[PET-OMAD-S+D3(BJ) (machine-learned potential)] Cs2AuBr7 (I4/mmm) (remark: without LO-TO splitting): top optical phonon = 254 cm-1
[PET-OMat-S (machine-learned potential)] Ta6W5Al (Immm) (remark: without LO-TO splitting): top optical phonon = 301 cm-1
[PBEsol] IrAlF6 (R-3) (remark: without LO-TO splitting): top optical phonon = 658 cm-1
[PBEsol] V5Ni (Cmmm) (remark: without LO-TO splitting): top optical phonon = 305 cm-1
[EAM (force field)] AgCu8 (R-3) (remark: without LO-TO splitting): top optical phonon = 234 cm-1
[PBEsol] Y2SiSe (R-3m) (remark: without LO-TO splitting): top optical phonon = 313 cm-1
[PBEsol] Nb5Cr4Al (P4/mmm) (remark: without LO-TO splitting): top optical phonon = 313 cm-1
[PBEsol] Sc6GeS5 (C2/m) (remark: without LO-TO splitting): top optical phonon = 330 cm-1
[PET-OMat-S (machine-learned potential)] SrY4Se5 (C2/m) (remark: without LO-TO splitting): top optical phonon = 224 cm-1
[MACE-MPA-0 (machine-learned potential)] Ca4Ga2Al (R-3m) (remark: without LO-TO splitting): top optical phonon = 201 cm-1
[MACE-MPA-0 (machine-learned potential)] PdZn5 (Amm2) (remark: without LO-TO splitting): top optical phonon = 178 cm-1
[PET-MAD-S 1.6 (machine-learned potential)] KRhSe2 (P-3m1) (remark: without LO-TO splitting): top optical phonon = 221 cm-1